Simulation summary

At the HSE06 (partly with r2SCAN force constants) + T-matrix and Boltzmann transport level, phosphorus on the arsenic site (PAs) in c-BAs (uncharged defects, concentration 1×10^20 cm^-3) (remark: the same calculation in r2SCAN missed its lab check) shows a decrease in the lattice contribution to the thermal conductivity at 300 K of 83 % and an additional thermal resistivity at 300 K of 3.0 m K/kW.
At the PBEsol (partly with r2SCAN force constants) + T-matrix and Boltzmann transport level, carbon on the nitrogen site (CN) in wurtzite AlN (defect charge -1, conc. 1E20 cm-3, w/o free-carrier scattering, directional avg.) (remark: the same calculation in r2SCAN missed its lab check on dopants that give free carriers; the defect's scattering is probably a little low; the change in the bonds probably reaches beyond the atoms calculated) shows a decrease in the lattice contribution to the thermal conductivity at 300 K of 14 % and an additional thermal resistivity at 300 K of 0.50 m K/kW.
According to r2SCAN + T-matrix and Boltzmann transport, nickel on the silicon site (NiSi) in zinc-blende GeSi (space group F-43m, cubic) (ordered cell, neutral defect density 1e20 cm⁻³) (remark: this method missed its lab check; rough, as its electronic state depends on the k-points; the real, disordered material conducts heat much less well) has a decrease in the lattice contribution to the thermal conductivity at 300 K of 83 % and an additional thermal resistivity at 300 K of 38 m K/kW.
At the r2SCAN + T-matrix and Boltzmann transport level, fluorine on the phosphorus site (FP) in zinc-blende GaP (q = +2, F relaxed off-site, no electron–phonon scattering, defect density 1e20 cm⁻³) (remark: this method missed its lab check on dopants that give free carriers; the defect's scattering is probably a little low) shows a decrease in the lattice contribution to the thermal conductivity at 300 K of 72 % and an additional thermal resistivity at 300 K of 25 m K/kW.